| Compound | Symmetry | Case | Method | Remark | Result |
|---|---|---|---|---|---|
| Hf$_{0.5}$Zr$_{0.5}$O$_2$ in the tetragonal P42/nmc phase with 6.25% yttrium and 6.25% phosphorus substitution on the cation sublattice | - | stress-free, one quasi-random Hf14Zr14Y2P2O64 cell | GGA-PBEsol | the same calculation in r2SCAN+rVV10 missed its lab check; the tetragonal cell is distorted, and is tetragonal only on average; linear only in small fields | average low-frequency dielectric constant at constant strain 36.3; smallest principal component of the clamped static dielectric tensor 24.2; intermediate principal static dielectric constant at constant strain 39.7; largest principal static relative permittivity ε^S 44.9 |
| bare Au(111) substrate | - | ordered monolayer of the phosphonic acid C10H6F17O3P (R-PO(OH)2 → RPO3* + H2, R = 1H,1H,2H,2H-perfluorodecyl), 3.43 molecules per nm², 1 per cell | optB88-vdW on rev-vdW-DF2 geometries | this kind of calculation missed its lab check; such changes were mostly too negative; noisy by about 0.05 eV; without the herringbone reconstruction | overlayer-induced change in work function ΔW 1.95 eV |
| isolated Ag atom dissolved in a-SiO$_2$ (OH:Si = 1:6) | - | charge 0, mean over cells | r²SCAN | not checked against measurements; the glass is a bond-switching model; a lower path may be missing | energy barrier to migrate 10 Å from the most stable site 0.88 eV |
| amorphous In-Ga-Zn oxide (In:Ga:Zn = 2:1:2) | - | In atom (with a share of the trapped electrons; neighbours O at 2.12, 2.22 and 2.29 Å; nearest metal Ga at 2.73 Å; 1.62 Å from the defect) at an O vacancy holding one H (charge -1; as H on metal; the missing O was bonded to 2 In and 1 Ga; nearest metals Ga at 1.6 Å, In at 1.6 Å, In at 2.8 Å, Ga at 3.2 Å and Zn at 3.5 Å) | r²SCAN | such values missed their lab check, which had only other elements; a learned potential made the glass; it may ionize in a larger cell; metals trap two of the electrons, and in HSE06 such forms are almost never as stable as charge +1 | QCC C_Q for In-115 -394 MHz; electric field gradient asymmetry parameter 0.24 |
| ferroelectric Pca2_1 ZrO$_2$(001) film sandwiched between W(110) electrodes under short-circuit conditions | - | 8 cation planes thick, bcc W strained to fit the film, abrupt single-domain model, polarization counted from cubic fluorite, with 1/2 F added for each outermost cation at its top interface | RPBE on r²SCAN+rVV10 geometries | not checked against measurements; such voltages were far off in lab checks, mostly with the wrong sign | built-in potential at zero displacement field (top minus bottom electron barrier) -0.18 V |
| rutile germanium oxide | - | $\mathrm{V_{O}}$–$\mathrm{V_{O}}$ pair, charge +1, spin 1/2, about C2h symmetry, nucleus: Ge with 4 O at 1.86 to 1.97 Å, with the most spin, mean of 2 alike | PBEsol on HSE06 geometries | - | germanium-73 quadrupole coupling constant (QCC) 49.7 MHz; local spin population from Voronoi analysis 0.236 electrons |
| CaTiO$_3$ in the perovskite structure with 1 Bi and 1 Sc substituting for Ca and Ti, respectively, per 8 f.u. | - | one quasi-random cell, stress-free | r²SCAN+rVV10 | not checked against measurements; the perovskite cell's tilts and polarity may come from its cation order | energy measured from the phase-separated perovskites 0.875 CaTiO$_3$ + 0.125 BiScO$_3$ 54.4 meV per formula unit |
| 3C-SiC | F-43m | As migration by the vacancy mechanism, path: the lowest for long-range travel, on Si's site, paired with a vacancy of Si, charge 0 | r²SCAN | a rival form or path lies close; not checked against measurements | migration barrier at a hydrostatic volumetric strain of -1.5% 4.569 eV; migration barrier at a hydrostatic volumetric strain of +1.5% 4.157 eV; migration energy at -2% biaxial strain in the (001) plane for the most favorable orientation 4.669 eV; migration energy at +2% biaxial strain in the (001) plane for the most favorable orientation 3.884 eV; activation energy for migration in the most favorable orientation, uniaxially stressed along [110] to -1% strain 4.507 eV; activation energy for migration in the most favorable orientation, uniaxially stressed along [110] to +1% strain 4.298 eV |
| Si-Si bond cleavage in Si(SiH$_3$)F$_2$-SiH$_3$ (a cluster model of silicon) by HF$_2$⁻ in aqueous solution | - | 2 further explicit waters, etchant at 1 mol/L, associative path | LC-ωPBE-D3(BJ)/SMD//B3LYP-D4 | this method missed its lab check; in ωB97M-V/SMD it lies below a neighboring minimum, so is no barrier from that side | ΔG$_{TS1}$ relative to the sum of the isolated reactants (Si–F bond making, T = 25 °C) 22.3 kJ mol⁻¹; ΔG(separated reactants → TS3, 25 °C) for Si–O formation coupled with 3 H transfers 68.5 kJ mol⁻¹ |
| hafnium zirconate (HfZrO$_4$) | Pc | $\mathrm{V_{O}}$–$\mathrm{V_{O}}$ pair, on the O site with 2 Hf + 2 Zr neighbours at a mean 2.19 Å and the O site with 2 Hf + 2 Zr neighbours at a mean 2.19 Å, net spin 1 μB at charge +1 and 0 μB at charge 0, in a metastable form at charge +1 | r²SCAN | the host also self-traps holes; such barriers missed their lab check, and real ones can be far lower | Marcus barrier for hole capture in charge state 0 1.94 eV |
| polar orthorhombic ZrO$_2$ (space group Pca2_1) with 9.38% of the cations replaced by La and 9.38% by V | - | stress-free, one quasi-random Zr26La3V3O64 cell, single domain, axis 1 the long one and 3 along the polarization as counted from fluorite | r²SCAN+rVV10 | not checked against measurements; the polar phase is strongly distorted; uncertain, as one strain is very soft | piezoelectric tensor component d$_{33}$ -0.7 pm/V; piezoelectric tensor component d$_{31}$ -23.1 pm/V; piezoelectric tensor component d$_{32}$ -8.1 pm/V; piezoelectric tensor component d$_{15}$ -16.9 pm/V; piezoelectric tensor component d$_{24}$ 16.5 pm/V |
| β-Si$_3$N$_4$(0001) surface with 6.0 NH$_2$/nm² and 6.0 NH/nm² | - | reaction N-H* + Al(OMe)3 → N-Al(OMe)2* + MeOH (first ligand exchange), 1.50 nm² cell | HSE06-D3(BJ)//r²SCAN+rVV10 | - | theoretical E$_{LUMO}$ − E$_{HOMO}$ of the thin slab before the step (surface states counted) 4.14 eV; vacuum-referenced highest occupied level of the unreacted slab -4.86 eV; lowest unoccupied energy level of the starting slab with respect to vacuum -0.72 eV; theoretical final-state band gap E$_g$ of the thin slab (with surface states, without any gas-phase product) 4.20 eV; top of the slab's occupied states referenced to vacuum after the step once any gaseous product has left -5.09 eV; energy of the slab's lowest unoccupied state relative to the vacuum level after reaction and removal of any gas-phase product -0.89 eV |
| amorphous In-Ga-Zn-O (In:Ga:Zn = 2:3:1) | - | In atom (neighbours O at 2.09, 2.14, 2.15, 2.17 and 2.17 Å; nearest metal Zn at 3.09 Å; 6.31 Å from the defect) at an O vacancy holding one H (charge 0; as H on metal; the missing O was bonded to 1 In and 2 Ga; nearest metals Ga at 1.8 Å, Ga at 2.0 Å, In at 2.5 Å, In at 2.6 Å and Ga at 3.5 Å) | r²SCAN | not checked against measurements; a learned potential made the glass; it may ionize in a larger cell; this method's Ga and In couplings were 30 to 70% too small in two measured radicals; the isotropic part lacks core polarization; this form is never the stable one in HSE06 | ¹¹⁵In hyperfine tensor average (A$_{xx}$ + A$_{yy}$ + A$_{zz}$)/3 232 MHz; ¹¹⁵In hyperfine coupling tensor principal component (smallest in magnitude) 231 MHz; intermediate-magnitude principal value of the ¹¹⁵In hyperfine tensor 232 MHz; principal ¹¹⁵In hyperfine coupling constant of greatest magnitude 234 MHz |
| alpha-Al2O3 | R-3c | interstitial Fe, net spin 1 μB at charge +3 and 0 μB at charge +2 | HISS | the spin is unsure; such values missed their lab check | vertical emission energy for radiative electron capture at charge state +3 5.83 eV; vertical electron photoionization energy of the defect in charge state +2 8.31 eV; classical (Franck-Condon) emission energy for radiative hole capture at charge +2 1.14 eV; Franck-Condon photoionization energy for hole release from charge +3 3.62 eV |
| cubic SrTiO3 (Pm-3m) with F on 4.17% of the O sites (2.1×10²¹ cm⁻³) | - | periodic array of neutral dopants, at the undoped r2SCAN lattice, no spin-orbit coupling | LAK on r²SCAN geometries | not checked against measurements; forms that distort the whole host were lower | free-electron density normalized to the dopant density (n/N$_{dop}$) 1 |
| bare cubic TaN(100), distorted | - | Cl atom (bonded to Mo) of intact adsorbed MoCl5, coverage 0.65 per nm² | r²SCAN on r²SCAN+rVV10 geometries | the thin slab distorts; the surface is metastable, as it has a lower form; may be in another magnetic state | net Bader charge of the chlorine atom in the ground state -0.60 e; Cl Bader charge (core-hole state, incl. hole charge) 0.02 e; gain in QTAIM electron population of the adsorbate due to the core hole (exaggerates the charge transfer) 0.77 |